First-principles data

Calculations on a substitutional F impurity at the O site in amorphous Sn₃₃.₃₃O₆₆.₆₇ (arithmetic mean over sites, Fermi level at E_V, with respect to molecular F₂ and molecular O₂) with r2SCAN (remark: the same calculation in HSE06 failed its lab check; a learned potential made the glass) yield a formation energy for q = +1 of -2.59 eV.
Calculations on a substitutional Cl impurity at the O site in amorphous Zr₁₆.₆₇Si₁₆.₆₇O₆₆.₆₇ (arithmetic mean over sites, Fermi level at E_V, with respect to molecular Cl₂ and molecular O₂) with HSE06 (remark: this method failed its lab check; a learned potential made the glass) yield a formation energy for q = +1 of -0.33 eV and a formation energy for q = 0 of 4.50 eV.
Calculations on an O vacancy defect in amorphous Ge₃₃.₃₃O₆₆.₆₇ (site-averaged, E_F at the VBM, chemical potential referenced to molecular O₂) with r2SCAN (remark: the same calculation in HSE06 failed its lab check; a learned potential made the glass) yield a formation energy for q = +2 of -0.36 eV, a formation energy for q = +1 of 1.59 eV, a formation energy for q = 0 of 2.98 eV, a formation energy for q = -1 of 7.25 eV and a formation energy for q = -2 of 11.15 eV.
Calculations on interstitial Al in amorphous Al₄₀O₆₀ (E_F = 0 at the VBM, Al reference state: fcc crystal, averaged over sites) with r2SCAN (remark: the same calculation in HSE06 failed its lab check; a learned potential made the glass) yield a formation energy for q = +3 of -6.21 eV, a formation energy for q = +2 of -3.39 eV and a formation energy for q = +1 of -0.80 eV.
With r2SCAN, we obtain for a substitutional Bi impurity at the Si site in amorphous Si₃₃.₃₃O₆₆.₆₇ (site-averaged, E_F at the VBM, relative to rhombohedral Bi and Si) (remark: the same calculation in HSE06 failed its lab check; a learned potential made the glass) a formation energy for q = +1 of 6.38 eV, a formation energy for q = 0 of 7.19 eV, a formation energy for q = -1 of 9.24 eV and a formation energy for q = -2 of 15.93 eV.
With HSE06, we obtain for a substitutional F impurity at the O site in amorphous Nb₂₈.₅₇O₇₁.₄₃ (arithmetic mean over sites, Fermi level at E_V, with respect to molecular F₂ and molecular O₂) (remark: this method failed its lab check; a learned potential made the glass) a formation energy for q = +1 of -3.99 eV and a formation energy for q = 0 of -0.06 eV.
Calculations on In on La's site in amorphous La2O3 (mean over sites, Fermi level at the valence band's top, against tetragonal In and double hcp La) with r2SCAN (remark: the same calculation in HSE06 failed its lab check; a learned potential made the glass) yield a formation energy for q = +1 of 4.52 eV, a formation energy for q = 0 of 4.55 eV, a formation energy for q = -1 of 7.34 eV and a formation energy for q = -2 of 9.60 eV.
Calculations on interstitial Cl in amorphous ZnSnO3 (mean over sites, Fermi level at the valence band's top, against Cl2 molecules) with HSE06 (remark: this method failed its lab check; a learned potential made the glass) yield a formation energy for q = +1 of -0.05 eV, a formation energy for q = 0 of 2.00 eV and a formation energy for q = -1 of 3.28 eV.
Calculations on a substitutional Cl impurity at the N site in amorphous Si₄₂.₈₆N₅₇.₁₄ (arithmetic mean over sites, Fermi level at E_V, with respect to molecular Cl₂ and molecular N₂) with r2SCAN (remark: the same calculation in HSE06 failed its lab check in oxides; a learned potential made the glass; a lower structure may be missing) yield a formation energy for q = +2 of 1.61 eV, a formation energy for q = +1 of 2.96 eV, a formation energy for q = 0 of 3.42 eV and a formation energy for q = -1 of 5.27 eV.
Calculations on a Nb substitutional on Zn (Nb(Zn)) in InGaZnO glass (atomic ratio In:Ga:Zn:O = 14.3:14.3:14.3:57.1) (averaged over sites, E_F = E_VBM, chemical potentials from bcc Nb and hcp Zn) with r2SCAN (remark: the same calculation in HSE06 failed its lab check; a learned potential made the glass) yield a formation energy for q = +3 of -7.16 eV.
Calculations on a Ni interstitial defect in amorphous Hf₁₆.₆₇Si₁₆.₆₇O₆₆.₆₇ (E_F = 0 at the VBM, Ni reference state: fcc crystal, averaged over sites) with r2SCAN (remark: the same calculation in HSE06 failed its lab check; a learned potential made the glass) yield a formation energy for q = +3 of -2.79 eV, a formation energy for q = +2 of -3.25 eV, a formation energy for q = +1 of -1.09 eV and a formation energy for q = 0 of 2.24 eV.
Calculations on a C interstitial defect in amorphous Al₂₈.₅₇Mg₁₄.₂₉O₅₇.₁₄ (averaged over sites, E_F = E_VBM, μ_C = E(graphite) per atom) with r2SCAN (remark: the same calculation in HSE06 failed its lab check; a learned potential made the glass) yield a formation energy for q = +3 of 0.12 eV, a formation energy for q = +2 of 0.14 eV, a formation energy for q = +1 of 2.67 eV, a formation energy for q = 0 of 4.95 eV, a formation energy for q = -1 of 7.47 eV and a formation energy for q = -2 of 10.97 eV.